Q: What does r2SCAN with a full core hole give for an O atom (neighbours Ga at 1.84 Å (which has 4 O), Zn at 2.02 Å (4 O), In at 2.09 Å (6 O)) in amorphous InGaZnO4 of low density (4.75 g/cm³) (defect-free, quenched sample 3, 1 eV broadening, energy scale calibrated to ZnO's measured peak) (remark: not checked against measurements; a learned potential made the glass)?
A: The O K-edge absorption cross section at the 1st of 4 peaks is 0.82 Mb, the oxygen K-edge photoabsorption cross section at peak 2 of 4 is 0.93 Mb, the O K-edge XAS peak height (absolute cross section, 3rd of 4 peaks) is 0.58 Mb and the σ_abs at the 4th of 4 O K-edge maxima is 0.44 Mb.

Task: estimate the r²SCAN result for oxygen vacancy in amorphous In–Ga–Zn–O (In:Ga:Zn = 5:1:6) (S2 (162-atom structural model)) (remark: a learned potential made the glass; not checked against measurements; corrected for the glass's own relaxation).
Answer: macroscopic migration barrier, highest saddle on the easiest long-range path minus deepest-site energy, q = +2 1.39 eV

Task: estimate the HSE06 on r2SCAN+rVV10 geometries result for the (314̄0) 180° domain wall in wurtzite AgI (stepped IDB* (a kink each 3½ cells), propagating through movement of those kinks) (remark: not checked against measurements; a lower form on the path isn't counted).
Answer: σDW 78.3 mJ/m² and domain-wall sideways-motion barrier per unit area (entire wall advancing one step) 10.3 mJ/m²

Q: What does CCSD(T)//ωB97X-D3(BJ) give for the gas-phase ion-pair formation e⁻ + CuBr2 → CuBr⁺ + Br⁻ + e⁻ (remark: not checked against measurements)?
A: The 0 K thermochemical limit for the reaction is 8.28 eV.

Task: estimate the PBEsol on HSE06 geometries result for Ge on Si's site in α-quartz SiO2 (P3221) (charge -1, spin 1/2, about C1 symmetry, nucleus: O with 2 Si at 1.61 Å, 3.43 Å from the atom with the most spin) (remark: a lower, rearranged state exists).
Answer: isotropic hyperfine interaction with the oxygen-17 nucleus -11.6 MHz, ¹⁷O axial hyperfine parameter b with A∥ = a + 2b -0.83 MHz, electric quadrupole interaction constant eQV_zz/h of O-17 -5.21 MHz and N↑ − N↓ in the atom's Voronoi cell 0.020 electrons

Task: estimate the PBEsol on r2SCAN+rVV10 geometries result for a freestanding AlN thin film with (112̄0) orientation and 10 cation layers derived from the wurtzite structure (P63mc) (after adsorption of 3 H₂O per 27 Å² on each of the two surfaces) (remark: the same calculation in r2SCAN+rVV10 missed its lab check).
Answer: surface energy σ (mean of both faces, relative to the crystal and free H2O at 0 K) -2.2 J/m² and ΔE_ads per H₂O vs. the bare slab (exothermic if negative) -2.561 eV

Q: What does scalar-relativistic r2SCAN give for a free pair of neutral phosphorus and rhodium atoms (head-on impact, CM-frame energies, lowest electronic state obtained) (remark: not checked against measurements)?
A: The internuclear separation at closest approach for E = 1000 eV is 0.538 Å and the internuclear separation at closest approach for E = 3000 eV is 0.3669 Å.

Q: What does r2SCAN-D4/SMD//B3LYP-D4 with 12 explicit outer waters give for the aqueous equilibrium [TaF4(OH)2]⁻ + HF ⇌ [TaF5(OH)]⁻ + H2O (remark: not checked against measurements, and ωB97M-V/SMD's mean absolute error on binding constants is 1.8 log units)?
A: The log K at 25 °C is 2.7.

Task: estimate the LAK ΔSCF on r2SCAN geometries result for an O atom (neighbours Zn at 1.84 Å (which has 3 O), Zn at 1.96 Å (4 O), Zn at 1.99 Å (3 O), Zn at 2.03 Å (4 O); 1.88 Å from the defect) at an O vacancy (charge 0; the missing O was bonded to 1 In and 4 Zn; nearest metals Zn at 1.7 Å, Zn at 1.7 Å, In at 2.3 Å, Zn at 2.3 Å and Zn at 2.4 Å) in a-InZnO (In:Zn = 1:5) (remark: not checked against measurements; a learned potential made the glass; it may ionize in a larger cell).
Answer: XPS chemical shift ΔEb of the O 1s level relative to its mean in the defect-free film 0.13 eV

Q: What does transition-state theory on rev-vdW-DF2//r2SCAN+rVV10 give for the reaction [S]* + Mo(MeCp)(CO)2(NO) → [S]Mo(MeCp)(CO)(NO)* + CO (Mo(MeCp)(CO)2(NO) = dicarbonyl(methylcyclopentadienyl)(nitrosyl)molybdenum) at a full inhibitor layer of butanethiol (bound by BuSH → C4H9* + S* + ½ H2; 2.7 per nm²) on clean tungsten (110) surface (surface cell area 1.48 nm², p = 10 Pa) (remark: not checked against measurements; with estimated vibrations)?
A: The lg(r_net / s⁻¹) per site, competing pathways excluded, T = 150 °C is -16.4, the lg(r_net / s⁻¹) per site, competing pathways excluded, T = 250 °C is -14.3 and the lg(r_net / s⁻¹) per site, competing pathways excluded, T = 350 °C is -12.8.

Q: What does HSE06 ΔSCF on r2SCAN+rVV10 geometries give for a surface Al atom (bonded to 4 O; 3.4 Å below the adsorbate-free surface's top heavy atom) beside intact adsorbed MoF6 on a-Al₂O₃ functionalized with OH at 7.2 groups/nm² (areal coverage of 0.90 per square nanometer) (remark: its lab check passed, but had no case like this; one small patch, and a learned potential made the glass; the surface is metastable, as it has a lower form; includes a rearrangement of the slab; at best metastable, as a reacted form is lower; a bond of the surface opens)?
A: The Al 2p3/2 CLS relative to the substrate component is 0.79 eV.

Task: estimate the transition-state theory on ωB97M-V//r2SCAN+rVV10 result for the reaction Hf(NMe2)4 → HfC8H24N4(H)* (in which the surface's O-H bond parts, with what it took from the surface in brackets; Hf(NMe2)4 = tetrakis(dimethylamido)hafnium) at a full inhibitor layer of (diethylamino)trimethylsilane (bound by SiMe3(NEt2) + H* → SiC3H9* + C4H11N; 2.5 per nm²) on amorphous HfO₂ with 6.7 OH per 100 Å² of surface (surface cell area 1.19 nm², p = 10 Pa) (remark: not checked against measurements; one patch of a glass that a learned potential made; with estimated vibrations).
Answer: Arrhenius parameter Ea for the rate constant from the adsorbed state at 250 °C 0.36 eV, log10[k(250 °C)/s⁻¹] for the adsorbed precursor state reacting 7.5 and log10 of the forward rate per site in s⁻¹ at 250 °C, ignoring the reverse reaction -1.1